{"compound": "BiAlO3", "space_group": "Cm, no. 8", "method": "LDA", "V/N [Å³ per atom]": 11.4}
{"compound": "L10 CoPt", "space_group": "P4/mmm", "system": "+1.2% uniaxial strain along [110]", "method": "MACE-MPA-0 (machine-learned potential)", "remark": "without LO-TO splitting", "top zone-centre optical mode [cm⁻¹]": 188}